Q: What does rev-vdW-DF2 give for the band of the bend of OH bonded to Si (mixed with the Si-O stretch of OH bonded to Si; motion of the slab's own bonds; the higher in wavenumber of 2 such; one mode per cell) at the reacting site after the step Mo(CO)6 → Mo(CO)5* + CO on α-cristobalite SiO₂(101) with a single-silanol density of 4.9 nm⁻² (1.6 nm² supercell) (remark: not checked against measurements; the product may have lower forms)?
A: The surface-normal component of the infrared intensity per cell is 3.1 km/mol.